First-principles data

According to r²SCAN, YCuS2 (P3m1) has a total magnetic moment per atom of 0.00 μB/atom.
According to r2SCAN+rVV10, BaSb$_{2}$F$_{12}$ (barium hexafluoroantimonate) (P-1, #2) has a total magnetic moment per atom of 0.00 μB/atom.
At the r²SCAN level, Li$_{3}$CaMnN$_{3}$ (R-3, #148) shows a total magnetic moment per atom of 0.00 μB/atom.
According to r²SCAN, TiTaCu (P4/nmm, #129) has a total magnetic moment per atom of 0.00 μB/atom.
At the r²SCAN level, VNi$_{7}$Si$_{16}$ (Fm-3m, #225) shows a total magnetic moment per atom of 0.00 μB/atom.
According to r²SCAN, Nb6AlSb (Pm-3) (remark: the magnetic order is undecided) has a total magnetic moment per atom of 0.16 μB/atom.
According to r²SCAN, Pd$_{6}$AgHg$_{5}$ (P2/m, #10) has a total magnetic moment per atom of 0.00 μB/atom.
According to r2SCAN+rVV10, SbTeSe4 (P2) has a total magnetic moment per atom of 0.00 μB/atom.
According to r2SCAN+rVV10, TiZn$_{4}$ (R-3m, #166) has a total magnetic moment per atom of 0.00 μB/atom.
According to PBE0, orthorhombic perovskite calcium titanate has a total magnetic moment per atom of 0.00 μB/atom.
At the r2SCAN+rVV10 level, LiBa4Sb3O12 (Im-3m) shows a total magnetic moment per atom of 0.00 μB/atom.
At the r²SCAN level, SrMgO$_{2}$ (Pnma, #62) shows a total magnetic moment per atom of 0.00 μB/atom.
According to r2SCAN+rVV10, Pb$_{3}$GeSe$_{4}$ (Pm-3m, #221) has a total magnetic moment per atom of 0.00 μB/atom.
At the r²SCAN level, Ni$_{2}$ZnP (Pnma, #62) shows a total magnetic moment per atom of 0.00 μB/atom.
At the r2SCAN+rVV10 level, beta-ditantalum nitride shows a total magnetic moment per atom of 0.00 μB/atom.
At the r²SCAN level, YbY$_{15}$Pt$_{16}$P$_{16}$ (Fmm2, #42) (remark: the magnetic order is undecided) shows a total magnetic moment per atom of 0.00 μB/atom.
At the r²SCAN level, Ta$_{4}$Fe$_{4}$Si$_{7}$ (I4/mmm, #139) shows a total magnetic moment per atom of 0.00 μB/atom.
At the GGA-PBEsol level, UTaC$_{2}$ (R-3m, #166) shows a total magnetic moment per atom of 0.00 μB/atom.
At the r2SCAN+rVV10 level, Sr (Fm-3m) (remark: the magnetic order is undecided) shows a total magnetic moment per atom of 0.19 μB/atom.
At the r²SCAN level, CeRu4P12 (Im-3) (remark: the magnetic order is undecided) shows a total magnetic moment per atom of 0.00 μB/atom.
At the OFR2 level, TiNiP (Pnma, #62) shows a total magnetic moment per atom of 0.00 μB/atom.
At the r2SCAN+rVV10 level, hexagonal sodium phosphide shows a total magnetic moment per atom of 0.00 μB/atom.
At the r²SCAN level, Ta$_{3}$AlN (Cmcm, #63) shows a total magnetic moment per atom of 0.00 μB/atom.
According to r²SCAN, Pd2CuGa6 (P-3m1) has a total magnetic moment per atom of 0.00 μB/atom.